Calculated properties

Task: estimate the r2SCAN+U result for orthorhombic sodium copper tin fluoride (NaCu2SnF8) (Cmmm).
Answer: Cu 3d projected DOS at the Fermi level (states/eV per Cu atom) 1.61, Sn 5s projected DOS at the Fermi level (states/eV per Sn atom) 0.014, Sn 5p projected DOS at the Fermi level (states/eV per Sn atom) 0.009 and F 2p projected DOS at the Fermi level (states/eV per F atom) 0.062

Task: estimate the r²SCAN result for rhombohedral zinc thallium phosphide (Zn4TlP3) (R-3m).
Answer: Zn 3d projected DOS at the Fermi level (states/eV per Zn atom) 0.004, Tl 6s projected DOS at the Fermi level (states/eV per Tl atom) 0.030, Tl 6p projected DOS at the Fermi level (states/eV per Tl atom) 0.097 and P 3p projected DOS at the Fermi level (states/eV per P atom) 0.085

Task: estimate the r²SCAN result for monoclinic gold arsenide (AuAs2) (C2/c).
Answer: Au 5d projected DOS at the Fermi level (states/eV per Au atom) 0.20, As 4s projected DOS at the Fermi level (states/eV per As atom) 0.074 and As 4p projected DOS at the Fermi level (states/eV per As atom) 0.35

Task: estimate the r²SCAN result for ThCoGe (Cmcm).
Answer: Th 6d projected DOS at the Fermi level (states/eV per Th atom) 0.43, Th 5f projected DOS at the Fermi level (states/eV per Th atom) 0.19, Co 3d projected DOS at the Fermi level (states/eV per Co atom) 0.84, Ge 4s projected DOS at the Fermi level (states/eV per Ge atom) 0.013 and Ge 4p projected DOS at the Fermi level (states/eV per Ge atom) 0.29

Task: estimate the r²SCAN result for orthorhombic intermetallic Cu5Al3 (Cmmm).
Answer: Cu 3d projected DOS at the Fermi level (states/eV per Cu atom) 0.054 and Al 3p projected DOS at the Fermi level (states/eV per Al atom) 0.24

Q: What does r²SCAN give for orthorhombic intermetallic La3Cu4Sn4 (Immm)?
A: The La 5d projected DOS at the Fermi level (states/eV per La atom) is 0.38, the La 4f projected DOS at the Fermi level (states/eV per La atom) is 0.047, the Cu 3d projected DOS at the Fermi level (states/eV per Cu atom) is 0.083, the Sn 5s projected DOS at the Fermi level (states/eV per Sn atom) is 0.010 and the Sn 5p projected DOS at the Fermi level (states/eV per Sn atom) is 0.23.

Task: estimate the r²SCAN result for tetragonal intermetallic La2AuGaAl6 (P4mm).
Answer: La 5d projected DOS at the Fermi level (states/eV per La atom) 0.38, La 4f projected DOS at the Fermi level (states/eV per La atom) 0.090, Au 5d projected DOS at the Fermi level (states/eV per Au atom) 0.036, Ga 4s projected DOS at the Fermi level (states/eV per Ga atom) 0.063, Ga 4p projected DOS at the Fermi level (states/eV per Ga atom) 0.20 and Al 3p projected DOS at the Fermi level (states/eV per Al atom) 0.15

Q: What does r²SCAN give for tetragonal intermetallic Pd4Sn3 (I4/mmm)?
A: The Pd 4d projected DOS at the Fermi level (states/eV per Pd atom) is 0.22, the Sn 5s projected DOS at the Fermi level (states/eV per Sn atom) is 0.12 and the Sn 5p projected DOS at the Fermi level (states/eV per Sn atom) is 0.30.

Task: estimate the r²SCAN result for Y6Co2Sn (Immm).
Answer: Y 4d projected DOS at the Fermi level (states/eV per Y atom) 0.51, Co 3d projected DOS at the Fermi level (states/eV per Co atom) 0.48, Sn 5s projected DOS at the Fermi level (states/eV per Sn atom) 0.013 and Sn 5p projected DOS at the Fermi level (states/eV per Sn atom) 0.12

Task: estimate the r²SCAN result for orthorhombic intermetallic CaIn2GaSn (Cmcm).
Answer: Sn 5p projected DOS at the Fermi level (states/eV per Sn atom) 0.38

Task: estimate the r2SCAN+U result for orthorhombic calcium lanthanum manganese oxide (Ca2LaMn2O7) (Cmcm).
Answer: Ca 3d projected DOS at the Fermi level (states/eV per Ca atom) 0.002, La 5d projected DOS at the Fermi level (states/eV per La atom) 0.002, La 4f projected DOS at the Fermi level (states/eV per La atom) 0.001, Mn 3d projected DOS at the Fermi level (states/eV per Mn atom) 0.16 and O 2p projected DOS at the Fermi level (states/eV per O atom) 0.032

Task: estimate the r²SCAN result for rhombohedral intermetallic SrMg2In4Al (R-3m).
Answer: Sr 4d projected DOS at the Fermi level (states/eV per Sr atom) 0.51, In 5s projected DOS at the Fermi level (states/eV per In atom) 0.11, In 5p projected DOS at the Fermi level (states/eV per In atom) 0.35 and Al 3p projected DOS at the Fermi level (states/eV per Al atom) 0.32

Task: estimate the r²SCAN result for orthorhombic intermetallic Er3Os (Pnma).
Answer: Er 5d projected DOS at the Fermi level (states/eV per Er atom) 0.60 and Os 5d projected DOS at the Fermi level (states/eV per Os atom) 0.24

Q: What does r2SCAN+rVV10 give for cubic palladium vanadium telluride (Pd3VTe4) (P-43m)?
A: The Pd 4d projected DOS at the Fermi level (states/eV per Pd atom) is 0.52, the V 3d projected DOS at the Fermi level (states/eV per V atom) is 0.96, the Te 5s projected DOS at the Fermi level (states/eV per Te atom) is 0.008 and the Te 5p projected DOS at the Fermi level (states/eV per Te atom) is 0.68.

Q: What does r²SCAN give for tetragonal zirconium copper arsenide (Zr4CuAs) (P4/mcc)?
A: The Zr 4d projected DOS at the Fermi level (states/eV per Zr atom) is 0.89, the Cu 3d projected DOS at the Fermi level (states/eV per Cu atom) is 0.15, the As 4s projected DOS at the Fermi level (states/eV per As atom) is 0.018 and the As 4p projected DOS at the Fermi level (states/eV per As atom) is 0.10.

Task: estimate the r²SCAN result for tetragonal intermetallic ScZr3In4 (P4/mmm).
Answer: Sc 3d projected DOS at the Fermi level (states/eV per Sc atom) 0.82, Zr 4d projected DOS at the Fermi level (states/eV per Zr atom) 0.89, In 5s projected DOS at the Fermi level (states/eV per In atom) 0.026 and In 5p projected DOS at the Fermi level (states/eV per In atom) 0.17